DFT results

InGaZnO4 quenched into the amorphous state at 3 K ps⁻¹, In atom (bonded to 6 O; 4.00 Å from the defect) at an O vacancy (charge +2; the missing O was bonded to 2 In and 1 Ga; nearest metals In at 2.5 Å, In at 2.6 Å, Ga at 2.6 Å, Ga at 3.2 Å and Zn at 3.2 Å) / r²SCAN (remark: not checked against measurements; a learned potential made the glass; without the cell's charged background, about 0.2 eV higher per unit of positive charge; with the core hole its sign may differ) / initial-state contribution to the In 1s binding energy shift from the average over In atoms in the defect-free film 0.07 eV / In 1s binding energy shift in the initial-state approximation, relative to the same atom without the defect 0.32 eV